Computed values

formula & symmetry & functional & shortest distance from Nb to its first shell of neighbours [Å] & longest distance from Nb to its first shell of neighbours [Å] \\
\hline
monoclinic ordered NbAs0.5P0.5 & Cm, No. 8 & DFT-PBE & 2.532 & 2.646 \\
monoclinic YNbO4 & P2_1/c, No. 14 & DFT-PBEsol & 1.935 & 2.042 \\
monoclinic HfZr4NbN6 & Cm, No. 8 & DFT (r2SCAN) & 2.255 & 2.304 \\
TaNb3V2C6 & C2/m & DFT-PBEsol & 2.174 & 2.262 \\
monoclinic Nb2W5 & C2/m, No. 12 & DFT-PBEsol & 2.753 & 2.776 \\
monoclinic NbO2 & C2/m, No. 12 & DFT-PBE & 1.787 & 2.574 \\
monoclinic ordered Ta1.5Nb0.5TiC3 & Pm, No. 6 & DFT-PBE & 2.197 & 2.272 \\
monoclinic ordered TiTa0.5Nb0.5N2 & P2/m, No. 10 & DFT-PBE & 2.209 & 2.211 \\
monoclinic ScNb3 & P2/m, No. 10 & DFT-PBEsol & 2.801 & 3.582 \\